Crystal	Symmetry	System	Functional	Result
auricupride (AuCu3)	-	-	HISS	D(E) averaged from about 0.4 eV below to about 0.4 eV above EF 0.210 states/eV per atom
Ti2IrRhNi2Al2	P-4m2, no. 115	-	DFT-HSE06	D(E) averaged from about 0.4 eV below to about 0.4 eV above EF 0.559 states/eV per atom
Zr2Pd9Al	P4/mmm, no. 123	Hf dopant on a Zr site, 1 in 4	DFT-r2SCAN	D(E) averaged from about 0.4 eV below to about 0.4 eV above EF 0.304 states/eV per atom
ordered Zr0.75Ti0.25Se0.25Te1.75	P3m1, no. 156	P dopant on a Te site (site 6 of 7), 1 in 21	HSE12s	D(E) averaged from about 0.4 eV below to about 0.4 eV above EF 0.189 states/eV per atom
Ag5Cu3	P4/mmm	-	SOGGA	D(E) averaged from about 0.4 eV below to about 0.4 eV above EF 0.296 states/eV per atom
BaPd4B	Pnma, no. 62	-	v2-sregTM	D(E) averaged from about 0.4 eV below to about 0.4 eV above EF 0.298 states/eV per atom
YMnB4	Pbam, no. 55	-	DFT-HSE06	D(E) averaged from about 0.4 eV below to about 0.4 eV above EF 0.176 states/eV per atom; spin polarization near the Fermi level 23.12 %; highest spin moment of any atom 2.514 μB
HfTi2Al4	I4/mmm, no. 139	In dopant on an Al site, 1 in 16	HISS+SOC	D(E) averaged from about 0.4 eV below to about 0.4 eV above EF 0.449 states/eV per atom
HfZrNb2S8	C2/m	neutral Zr-on-Nb antisite, 24-atom cell	HSE06+D3(BJ)	D(E) averaged from about 0.4 eV below to about 0.4 eV above EF 0.245 states/eV per atom
La8AsSe4S3	R-3m, no. 166	neutral missing La atom (next to 1 As, 2 S and 3 Se), 32-atom cell	v2-sregTM	D(E) averaged from about 0.4 eV below to about 0.4 eV above EF 0.476 states/eV per atom
WPt4Cu3	C2/m, no. 12	-	DFT-HSE06	D(E) averaged from about 0.4 eV below to about 0.4 eV above EF 0.339 states/eV per atom
ordered Zr0.5Ti0.5CuSi2	P4mm, no. 99	-	r²SCAN+rVV10+SOC	D(E) averaged from about 0.4 eV below to about 0.4 eV above EF 0.386 states/eV per atom
WMn2	P63/mmc, no. 194	Mo dopant on a Mn site (site 1 of 2), 1 in 24	BLYP	D(E) averaged from about 0.4 eV below to about 0.4 eV above EF 1.287 states/eV per atom
PtCu3	Pm-3m, no. 221	Co dopant on a Pt site, 1 in 8	DFT-HSE06	D(E) averaged from about 0.4 eV below to about 0.4 eV above EF 0.242 states/eV per atom; spin polarization near the Fermi level -2.98 %; highest spin moment of any atom 2.004 μB
TiRhCu	I4mm	neutral O interstitial, 27-atom cell	DFT-PBEsol	D(E) averaged from about 0.4 eV below to about 0.4 eV above EF 0.598 states/eV per atom
Zr5Ti3N8	P4/mmm	P substituting for N (site 2 of 5), 12.5% P	DFT (LDA)	D(E) averaged from about 0.4 eV below to about 0.4 eV above EF 0.430 states/eV per atom